{"compound": "TiMoSi4", "space_group": "F222, #22", "method": "DFT-PBE", "atomic volume [Å3/atom]": 14}
{"compound": "In4AlAs5", "space_group": "Cm, #8", "method": "DFT-PBE", "remark": "doubtful: so small a gap may close between the k-points", "theoretical E_gap [eV]": 0.1}